La2MgTiO6 (R-3) | DFT (r2SCAN) | frequency of the most intense IR-active phonon: 344 cm^-1 | integrated molar absorption coefficient of the strongest IR band: 4541 km/mol | total infrared absorption intensity: 11301 km/mol | highest infrared-active longitudinal optical mode frequency: 697 cm^-1